Relaxed structures from a DFT study of interstitial Ga at the 90° Shockley partial in Si (Fd-3m)

They can include metastable forms and reference structures, such as a clean host or a free molecule. Learned potentials proposed many of the starting structures, and made any amorphous part.

The defect in the dipole's cell (GaSi576, charge +1), relaxed in r2SCAN:
577
Lattice="18.8602 -18.9094 0.0129 21.0645 18.9094 -0.0214 0 0 15.3992" pbc="T T T"
Si 19.645 -16.149 0.017
Si 21.832 -15.347 0.019
Si 15.076 -12.995 0.013
Si 21.74 -12.99 0.013
Si 17.296 -12.203 0.016
Si 23.925 -12.161 0.012
Si 10.555 -9.851 0.014
Si 17.26 -9.839 0.012
Si 23.9 -9.819 0.009
Si 19.485 -9.058 0.012
Si 19.508 -6.7 0.013
Si 26.128 -6.698 0.002
Si 8.259 -5.882 0.009
Si 15.07 -5.894 0.005
Si 21.733 -5.917 0.01
Si 28.344 -5.934 0.023
Si 21.82 -3.564 0.013
Si 28.393 -3.586 0.035
Si 15.164 -3.529 0.005
Si 3.683 -2.757 0.019
Si 17.436 -2.756 0.006
Si 24.048 -2.79 0.009
Si 17.726 -0.407 0.014
Si 1.088 0.398 0.028
Si 19.961 0.399 -0.003
Si 20.249 2.748 0.008
Si 34.032 2.704 0.01
Si 7.34 2.791 0.001
Si 13.741 2.895 0.017
Si 22.497 3.546 0.008
Si 29.318 3.493 0.043
Si 15.95 3.605 0.008
Si 36.239 3.551 0.002
Si 16.014 5.94 0.01
Si 22.612 5.904 0.005
Si 29.369 5.893 0.017
Si 18.224 6.709 0.004
Si 24.855 6.682 0.006
Si 31.626 6.661 -0.004
Si 24.89 9.049 0.003
Si 11.644 9.062 -0.009
Si 18.249 9.055 0.005
Si 13.85 9.824 0.025
Si 20.456 9.848 -0.001
Si 27.126 9.832 0.013
Si 20.425 12.204 -0.004
Si 27.103 12.207 0
Si 16.028 12.929 -0.011
Si 22.633 12.995 -0.006
Si 22.54 15.353 -0.008
Si 18.116 16.131 -0.011
Si 30.613 -2.859 0.146
Si 3.353 -0.398 0.08
Si 7.63 0.428 0.071
Si 13.831 12.157 0.058
Si 13.345 0.613 0.264
Si 31.226 -0.636 0.665
Si 11.132 0.617 1.256
Si 33.412 -0.616 1.679
Si 11.717 -3.423 1.806
Si 10.577 2.868 1.76
Si 16.332 -16.146 1.941
Si 18.531 -15.344 1.943
Si 18.426 -12.988 1.938
Si 25.025 -12.959 1.923
Si 13.903 -12.252 1.936
Si 20.632 -12.199 1.937
Si 13.894 -9.86 1.929
Si 20.596 -9.844 1.934
Si 27.187 -9.819 1.908
Si 16.133 -9.062 1.939
Si 29.406 -9.096 1.926
Si 9.431 -9.039 1.942
Si 22.804 -9.047 1.936
Si 29.403 -6.775 1.934
Si 16.163 -6.687 1.942
Si 22.827 -6.699 1.934
Si 9.434 -6.634 1.93
Si 18.408 -5.91 1.94
Si 25.043 -5.921 1.928
Si 11.686 -5.822 1.869
Si 25.122 -3.572 1.931
Si 4.835 -3.534 1.948
Si 18.506 -3.547 1.944
Si 33.766 -2.912 1.932
Si 20.754 -2.757 1.938
Si 14.054 -2.701 1.909
Si 27.567 -0.451 1.884
Si 20.998 -0.402 1.932
Si 23.251 0.396 1.904
Si 37.723 0.405 1.916
Si 23.591 2.74 1.928
Si 4.078 2.761 1.933
Si 16.961 2.756 1.939
Si 32.746 3.391 1.921
Si 19.186 3.547 1.936
Si 25.882 3.497 1.937
Si 6.228 3.608 1.905
Si 12.71 3.73 1.922
Si 32.727 5.807 1.918
Si 19.294 5.901 1.931
Si 25.981 5.874 1.92
Si 12.734 6.037 1.932
Si 14.949 6.738 1.936
Si 21.518 6.698 1.93
Si 8.343 6.768 1.862
Si 28.263 9.038 1.939
Si 14.954 9.066 1.946
Si 21.554 9.058 1.927
Si 17.154 9.843 1.931
Si 23.779 9.847 1.926
Si 17.123 12.185 1.929
Si 23.756 12.212 1.923
Si 19.313 12.986 1.923
Si 25.979 13.01 1.926
Si 19.219 15.336 1.915
Si 21.403 16.142 1.916
Si 21.092 18.501 1.926
Si 31.595 -6.01 2.019
Si 27.34 -2.807 1.956
Si 7.058 -2.705 1.956
Si 14.524 -0.373 2.011
Si 4.482 0.414 2
Si 16.74 0.402 1.964
Si 30.392 2.648 2.019
Si 28.243 6.64 1.965
Si 31.583 -3.683 2.089
Si 6.794 -0.339 2.107
Si 29.819 0.312 2.315
Si 11.231 -0.341 3.463
Si 34.277 0.344 3.694
Si 9.468 3.684 3.695
Si 26.089 -9.072 3.84
Si 12.776 -9.031 3.846
Si 12.79 -6.632 3.825
Si 10.658 -2.648 3.754
Si 24.281 -0.411 3.829
Si 36.584 -0.418 3.787
Si 1.11 0.405 3.846
Si 26.498 0.378 3.785
Si 33.992 2.708 3.827
Si 13.682 2.783 3.829
Si 36.217 3.535 3.833
Si 9.45 6.009 3.765
Si 24.871 6.685 3.846
Si 24.909 9.062 3.845
Si 20.416 12.193 3.848
Si 27.146 12.255 3.847
Si 22.622 12.985 3.846
Si 22.523 15.341 3.841
Si 18.116 16.143 3.838
Si 19.651 -16.146 3.868
Si 21.836 -15.342 3.87
Si 15.068 -13.008 3.857
Si 21.736 -12.992 3.862
Si 17.292 -12.213 3.861
Si 23.928 -12.195 3.858
Si 10.547 -9.87 3.861
Si 23.89 -9.853 3.857
Si 17.263 -9.848 3.859
Si 19.488 -9.062 3.859
Si 19.518 -6.702 3.858
Si 26.09 -6.745 3.853
Si 28.305 -6.043 3.854
Si 15.051 -5.871 3.865
Si 21.742 -5.908 3.858
Si 8.322 -5.803 3.864
Si 28.327 -3.735 3.866
Si 21.84 -3.554 3.856
Si 34.828 -3.62 3.886
Si 15.121 -3.494 3.872
Si 8.311 -3.388 3.854
Si 3.658 -2.766 3.864
Si 24.068 -2.765 3.853
Si 17.412 -2.745 3.871
Si 3.34 -0.406 3.87
Si 17.703 -0.394 3.931
Si 13.427 0.426 3.903
Si 19.967 0.398 3.889
Si 20.258 2.748 3.861
Si 26.978 2.701 3.88
Si 7.295 2.893 3.856
Si 22.507 3.544 3.856
Si 15.898 3.554 3.859
Si 29.359 5.819 3.909
Si 15.991 5.906 3.86
Si 22.623 5.906 3.85
Si 31.61 6.634 3.852
Si 18.206 6.687 3.854
Si 11.642 6.774 3.852
Si 18.238 9.036 3.852
Si 11.638 9.093 3.859
Si 13.856 9.817 3.877
Si 20.445 9.837 3.852
Si 27.148 9.864 3.856
Si 13.843 12.139 3.909
Si 16.024 12.949 3.863
Si 30.463 -2.876 4.023
Si 29.317 3.416 3.973
Si 7.705 0.603 4.123
Si 29.9 -0.633 4.553
Si 9.907 0.608 5.124
Si 27.684 -0.619 5.526
Si 10.444 2.852 5.628
Si 11.707 -3.435 5.739
Si 33.42 -0.437 5.714
Si 37.708 0.397 5.706
Si 8.357 6.748 5.715
Si 21.112 18.509 5.743
Si 16.304 -16.155 5.784
Si 18.512 -15.355 5.79
Si 18.415 -12.997 5.789
Si 25.024 -12.944 5.796
Si 13.943 -12.205 5.782
Si 20.624 -12.208 5.788
Si 20.587 -9.853 5.787
Si 13.915 -9.83 5.769
Si 27.194 -9.829 5.761
Si 22.795 -9.062 5.781
Si 29.399 -9.065 5.795
Si 9.429 -9.048 5.788
Si 16.151 -9.048 5.781
Si 16.179 -6.681 5.779
Si 22.814 -6.716 5.784
Si 29.396 -6.743 5.803
Si 9.433 -6.646 5.785
Si 31.601 -6.004 5.842
Si 18.423 -5.907 5.782
Si 25.025 -5.947 5.778
Si 11.68 -5.832 5.763
Si 4.82 -3.551 5.78
Si 25.084 -3.612 5.782
Si 18.527 -3.548 5.782
Si 27.293 -2.901 5.771
Si 20.777 -2.753 5.783
Si 33.707 -2.799 5.782
Si 7.029 -2.708 5.77
Si 14.013 -2.696 5.82
Si 21.056 -0.404 5.794
Si 4.323 0.409 5.82
Si 23.297 0.402 5.78
Si 16.947 2.749 5.788
Si 4.082 2.772 5.782
Si 23.594 2.751 5.783
Si 19.181 3.54 5.782
Si 25.867 3.529 5.786
Si 32.86 3.51 5.782
Si 6.238 3.63 5.8
Si 12.656 3.586 5.755
Si 12.701 5.931 5.763
Si 19.293 5.897 5.779
Si 25.971 5.895 5.779
Si 32.786 5.883 5.773
Si 14.914 6.696 5.785
Si 21.52 6.689 5.776
Si 28.229 6.661 5.806
Si 14.936 9.036 5.799
Si 21.555 9.049 5.774
Si 28.259 9.048 5.784
Si 17.145 9.813 5.777
Si 23.78 9.834 5.772
Si 17.124 12.154 5.774
Si 23.752 12.199 5.767
Si 19.308 12.986 5.771
Si 25.972 12.994 5.77
Si 19.221 15.343 5.766
Si 21.408 16.146 5.766
Si 31.58 -3.681 5.895
Si 6.529 -0.374 5.882
Si 16.576 0.408 5.853
Si 30.638 2.677 5.882
Si 14.256 -0.334 5.95
Si 31.238 0.372 6.175
Si 9.813 -0.373 7.309
Si 26.768 0.335 7.543
Si 10.407 -2.681 7.596
Si 24.446 -0.413 7.647
Si 34.524 0.37 7.599
Si 9.464 3.677 7.588
Si 9.441 5.999 7.642
Si 19.646 -16.149 7.715
Si 21.833 -15.347 7.717
Si 15.074 -12.995 7.712
Si 21.74 -12.99 7.713
Si 17.296 -12.201 7.715
Si 23.925 -12.161 7.712
Si 10.55 -9.863 7.715
Si 17.263 -9.836 7.712
Si 23.899 -9.82 7.709
Si 12.786 -9.051 7.696
Si 19.488 -9.052 7.712
Si 26.106 -9.039 7.686
Si 12.813 -6.666 7.674
Si 19.518 -6.692 7.712
Si 26.126 -6.699 7.702
Si 8.259 -5.883 7.708
Si 15.069 -5.896 7.705
Si 21.746 -5.903 7.71
Si 28.338 -5.932 7.723
Si 28.384 -3.586 7.732
Si 34.812 -3.637 7.682
Si 8.185 -3.51 7.698
Si 15.165 -3.53 7.705
Si 21.849 -3.544 7.712
Si 3.683 -2.756 7.718
Si 17.438 -2.757 7.707
Si 24.084 -2.755 7.704
Si 17.734 -0.407 7.715
Si 36.733 -0.413 7.66
Si 1.092 0.399 7.726
Si 19.974 0.397 7.699
Si 20.256 2.746 7.708
Si 27.023 2.694 7.668
Si 34.02 2.705 7.709
Si 7.34 2.791 7.701
Si 13.739 2.895 7.717
Si 29.331 3.434 7.739
Si 22.506 3.543 7.708
Si 15.947 3.607 7.708
Si 36.229 3.55 7.701
Si 29.363 5.831 7.718
Si 16.013 5.941 7.709
Si 22.616 5.902 7.705
Si 31.611 6.645 7.696
Si 11.645 6.741 7.683
Si 18.224 6.709 7.704
Si 24.86 6.679 7.706
Si 24.893 9.046 7.702
Si 11.642 9.064 7.692
Si 18.249 9.054 7.704
Si 13.848 9.824 7.724
Si 20.456 9.848 7.698
Si 27.129 9.827 7.711
Si 20.425 12.204 7.695
Si 27.104 12.204 7.699
Si 16.022 12.937 7.687
Si 22.633 12.994 7.693
Si 22.542 15.353 7.69
Si 18.108 16.132 7.687
Si 3.355 -0.397 7.779
Si 7.63 0.428 7.77
Si 13.828 12.156 7.755
Si 30.598 -2.855 7.853
Si 13.341 0.614 7.964
Si 31.144 -0.614 8.357
Si 11.13 0.618 8.956
Si 33.349 -0.611 9.356
Si 11.717 -3.424 9.505
Si 10.575 2.869 9.461
Si 16.333 -16.145 9.635
Si 18.532 -15.343 9.641
Si 18.427 -12.987 9.636
Si 25.025 -12.959 9.623
Si 13.901 -12.253 9.635
Si 20.633 -12.197 9.636
Si 13.894 -9.861 9.628
Si 20.599 -9.841 9.633
Si 27.186 -9.819 9.608
Si 16.134 -9.062 9.638
Si 29.403 -9.094 9.628
Si 9.431 -9.04 9.64
Si 22.807 -9.042 9.635
Si 29.399 -6.774 9.635
Si 16.165 -6.686 9.641
Si 22.833 -6.692 9.634
Si 9.435 -6.635 9.629
Si 18.413 -5.908 9.638
Si 25.049 -5.91 9.628
Si 11.686 -5.823 9.568
Si 25.138 -3.558 9.631
Si 4.835 -3.534 9.646
Si 18.514 -3.544 9.642
Si 33.753 -2.901 9.625
Si 20.766 -2.753 9.633
Si 14.053 -2.701 9.608
Si 21.041 -0.402 9.618
Si 27.613 -0.428 9.587
Si 23.315 0.39 9.572
Si 37.727 0.406 9.603
Si 23.617 2.739 9.622
Si 4.078 2.761 9.633
Si 16.961 2.756 9.636
Si 32.739 3.388 9.625
Si 19.187 3.546 9.632
Si 25.91 3.495 9.614
Si 6.228 3.608 9.605
Si 12.709 3.731 9.622
Si 32.725 5.803 9.617
Si 19.295 5.901 9.629
Si 25.988 5.871 9.62
Si 12.733 6.038 9.631
Si 14.948 6.739 9.635
Si 21.519 6.697 9.628
Si 8.342 6.768 9.563
Si 28.267 9.031 9.636
Si 14.954 9.066 9.644
Si 21.555 9.057 9.626
Si 17.154 9.843 9.627
Si 23.78 9.846 9.624
Si 17.123 12.184 9.622
Si 23.757 12.211 9.622
Si 19.313 12.986 9.62
Si 25.979 13.01 9.623
Si 19.219 15.336 9.61
Si 21.403 16.142 9.612
Si 21.094 18.501 9.62
Si 31.594 -6.017 9.719
Si 27.355 -2.785 9.659
Si 7.058 -2.705 9.655
Si 14.522 -0.373 9.708
Si 4.484 0.415 9.699
Si 16.738 0.402 9.659
Si 30.389 2.649 9.724
Si 28.25 6.63 9.656
Si 31.58 -3.693 9.78
Si 6.795 -0.339 9.806
Si 29.812 0.345 10.009
Si 11.231 -0.341 11.162
Si 34.288 0.34 11.352
Si 9.467 3.684 11.396
Si 26.09 -9.069 11.541
Si 12.777 -9.029 11.545
Si 12.791 -6.63 11.523
Si 10.658 -2.648 11.453
Si 24.291 -0.408 11.534
Si 36.592 -0.418 11.473
Si 1.11 0.406 11.542
Si 26.507 0.386 11.471
Si 34.003 2.703 11.515
Si 13.682 2.783 11.527
Si 22.512 3.541 11.542
Si 36.224 3.534 11.531
Si 22.625 5.905 11.548
Si 9.45 6.008 11.464
Si 31.612 6.638 11.549
Si 24.872 6.687 11.541
Si 18.238 9.036 11.549
Si 24.909 9.063 11.544
Si 27.147 9.865 11.549
Si 20.416 12.193 11.546
Si 27.146 12.256 11.543
Si 22.622 12.985 11.544
Si 22.523 15.341 11.538
Si 18.12 16.143 11.533
Si 19.652 -16.146 11.566
Si 21.836 -15.341 11.569
Si 15.07 -13.009 11.554
Si 21.736 -12.991 11.561
Si 17.293 -12.212 11.559
Si 23.928 -12.194 11.557
Si 10.549 -9.867 11.561
Si 23.891 -9.851 11.556
Si 17.264 -9.848 11.558
Si 19.489 -9.06 11.558
Si 19.519 -6.701 11.557
Si 26.092 -6.74 11.553
Si 28.306 -6.036 11.558
Si 15.052 -5.87 11.563
Si 21.744 -5.906 11.557
Si 8.322 -5.802 11.562
Si 28.33 -3.726 11.567
Si 21.844 -3.552 11.555
Si 34.834 -3.626 11.566
Si 15.122 -3.493 11.569
Si 8.31 -3.387 11.553
Si 3.658 -2.766 11.562
Si 24.072 -2.761 11.551
Si 17.414 -2.744 11.566
Si 3.34 -0.406 11.568
Si 17.708 -0.394 11.619
Si 13.426 0.426 11.6
Si 19.975 0.397 11.567
Si 20.262 2.747 11.554
Si 26.983 2.709 11.577
Si 7.294 2.893 11.556
Si 15.898 3.554 11.557
Si 29.36 5.829 11.613
Si 15.991 5.906 11.559
Si 18.206 6.687 11.552
Si 11.642 6.773 11.552
Si 11.638 9.093 11.559
Si 13.857 9.814 11.577
Si 20.445 9.837 11.55
Si 13.845 12.136 11.606
Si 16.027 12.944 11.557
Si 30.472 -2.88 11.718
Si 29.323 3.43 11.669
Si 7.704 0.603 11.823
Si 29.939 -0.625 12.212
Si 9.907 0.608 12.824
Si 27.664 -0.606 13.232
Si 10.444 2.852 13.328
Si 11.708 -3.433 13.438
Si 33.513 -0.469 13.39
Si 37.71 0.396 13.399
Si 8.357 6.748 13.414
Si 21.113 18.509 13.439
Si 16.308 -16.155 13.482
Si 18.515 -15.355 13.49
Si 18.416 -12.997 13.488
Si 25.024 -12.944 13.496
Si 13.949 -12.203 13.481
Si 20.625 -12.207 13.488
Si 20.588 -9.852 13.486
Si 13.917 -9.827 13.468
Si 27.195 -9.828 13.46
Si 22.796 -9.06 13.48
Si 29.4 -9.066 13.494
Si 9.429 -9.044 13.486
Si 16.152 -9.047 13.48
Si 16.177 -6.681 13.477
Si 22.814 -6.714 13.484
Si 29.4 -6.743 13.501
Si 9.433 -6.643 13.484
Si 31.606 -6.008 13.541
Si 18.421 -5.908 13.48
Si 25.026 -5.942 13.479
Si 11.68 -5.83 13.462
Si 4.82 -3.551 13.479
Si 25.083 -3.605 13.484
Si 18.522 -3.549 13.479
Si 27.299 -2.898 13.481
Si 20.77 -2.756 13.478
Si 33.729 -2.828 13.476
Si 7.028 -2.708 13.47
Si 14.014 -2.695 13.518
Si 21.032 -0.404 13.485
Si 4.321 0.408 13.52
Si 16.58 0.408 13.545
Si 23.261 0.404 13.462
Si 16.948 2.749 13.485
Si 4.081 2.772 13.482
Si 23.579 2.751 13.48
Si 19.182 3.54 13.476
Si 25.848 3.536 13.468
Si 32.895 3.518 13.478
Si 6.237 3.63 13.5
Si 12.657 3.584 13.454
Si 12.702 5.929 13.462
Si 19.292 5.898 13.477
Si 25.968 5.902 13.479
Si 32.792 5.892 13.47
Si 14.914 6.695 13.485
Si 21.519 6.689 13.473
Si 28.223 6.68 13.498
Si 14.937 9.034 13.499
Si 21.554 9.049 13.473
Si 28.255 9.062 13.482
Si 17.146 9.812 13.476
Si 23.779 9.835 13.471
Si 17.126 12.152 13.47
Si 23.751 12.2 13.467
Si 19.31 12.985 13.469
Si 25.972 12.994 13.468
Si 19.223 15.342 13.463
Si 21.409 16.146 13.464
Si 31.592 -3.685 13.587
Si 6.528 -0.374 13.582
Si 14.258 -0.333 13.647
Si 30.661 2.706 13.571
Si 31.348 0.359 13.811
Si 9.813 -0.373 15.009
Ga 29.115 0.826 15.114
Si 10.407 -2.681 15.296
Si 26.578 0.31 15.259
Si 34.548 0.372 15.3
Si 9.464 3.676 15.287
Si 9.442 5.999 15.341
Si 12.79 -9.045 15.396
Si 26.108 -9.038 15.386
Si 12.815 -6.662 15.374
Si 34.825 -3.647 15.386
Si 8.185 -3.509 15.397
Si 24.295 -0.45 15.371
Si 36.752 -0.413 15.362
Si 26.969 2.719 15.372
Si 11.646 6.74 15.383
